compound, system, method, remark, "ΔE_a vs W self-diffusion, vacancy hop (barrier difference − binding) [eV]"
Li substituting for W in amorphous W50Si20N30, averaged over sites, RPBE on r2SCAN geometries, not checked against measurements; a learned potential made the glass; only 1 site gave a value; sites were chosen for an easy hop of the host's atom, -0.91